First-principles data

| Formula | Symmetry | System | Theory | Remark | Result |
|---|---|---|---|---|---|
| monoclinic MnCoFe2Pt4Pd2Ni2 | Pm, #6 | - | OFR2 | doubtful: it includes the strain energy of another functional's geometry | E_f -0.09 eV atom⁻¹ |
| cubic TiMo2Mn | F-43m, #216 | vanadium dopant on a manganese site, 1 in 8 | DFT (r2SCAN) | - | lattice parameter along the a axis 6.132 Å; mean dopant–neighbour distance over the 8 closest atoms 2.688 Å; relative change in volume per atom 0.702 % |
| TiCoAl4 | Amm2 | (010) surface, 7.8 Å film | DFT-PBEsol | - | electronic density of states near the Fermi level (within about 0.2 eV) 0.636 states/eV per atom |
| hexagonal Ti6BP2 | P-62m, #189 | - | DFT-PBEsol | - | E_f -1.02 eV atom⁻¹ |
| orthorhombic La4SbSe3 | Pmmm, #47 | chlorine dopant on a selenium site (site 2 of 2), 1 in 12 | DFT (r2SCAN) | - | electronic density of states near the Fermi level (within about 0.4 eV) 0.587 states/eV per atom |
| Hf3ZrS8 | - | tellurium dopant on a sulfur site (next to 2 Hf and 1 Zr) in a sheet, 1 in 24 | DFT (r2SCAN) | - | ionization potential (IP) 6.50 eV |
| rhombohedral Mg2Ni3Si | R-3m, #166 | - | hybrid DFT (HSE06) | - | electronic density of states near the Fermi level (within about 0.4 eV) 0.268 states/eV per atom |
| trigonal Sc3Co8Sn | P3m1, #156 | iron dopant on a cobalt site (site 1 of 4), 1 in 24 | MACE-MPA-0 (machine-learned potential) | - | substitutional energy 0.03 eV |
| monoclinic Ba2BiSbO6 | C2/m, #12 | - | BEEF-vdW | doubtful: it includes the strain energy of another functional's geometry | E_f -2.12 eV atom⁻¹ |
| monoclinic Sn4Ge2S3Te3 | Pm, #6 | neutral sulfur interstitial, 24-atom cell, from the pure elements | hybrid DFT (HSE06) | doubtful: it includes the strain energy of another functional's geometry | E_form 0.63 eV |
| Ba4SrZn5 | P4/mmm | (110) surface, 11.2 Å film | DFT (r2SCAN) | - | E_surf 0.48 J/m² |
| CoNi2Al2 | - | slab cut parallel to the (001) plane, about 7 Å thick (on the ordered crystal's own axes) | PBEsol+SOC | - | electronic density of states near the Fermi level (within about 0.2 eV) 0.664 states/eV per atom |